Simulation summary

detailed balance with unit sticking on RPBE//rev-vdW-DF2 gives atomic fluorine adsorbed on rhodium (211) (remark: the same calculation in rev-vdW-DF2 missed its lab check on binding energies) a log10 of the rate constant for desorption in s⁻¹ at 200 °C of -26.1, a log10 of the rate constant for desorption in s⁻¹ at 300 °C of -19.1 and a log10 of the rate constant for desorption in s⁻¹ at 400 °C of -14.1.
r2SCAN on r2SCAN+rVV10 geometries predicts that the reaction Ti-O + NH3 → Ti-NH2 + H-O of one molecule with one Ti-O bond in amorphous phase of TiO₂ (single reaction site picked for a low TS: breaking bond 1.92 Å, first shell of attacked Ti 5 O, first shell of leaving O 3 Ti, angles to the bond at leaving atom 105° and 114°) (remark: barely checked against measurements; a learned potential made the glass; other bonds change too; probably about 0.2 eV too low, to judge by coupled cluster on molecules; the search is unsure in glasses with a metal; the attacked bond doesn't fully break) has an energy of the transition state with respect to the separated reactants (free molecule and glass) of 0.92 eV.
r2SCAN meta-GGA predicts that bulk Ge (Fd-3m) containing Al_Ge defects at a site fraction of 0.781% (3.4×10²⁰ cm⁻³) (periodic array of neutral dopants, at the undoped r2SCAN lattice, conduction band edge taken at L) (remark: the same calculation in HSE06 missed its lab check) has a SOC-induced change in optical effective mass (undoped host, rigid bands, same hole concentration) of 18 %.
optB88-vdW//rev-vdW-DF2 predicts that the dissociation of adsorbed HCOOH into adsorbed HCOO and H on Ni(111) (remark: not checked against measurements) has an energy of reaction with all species adsorbed separately of -0.73 eV.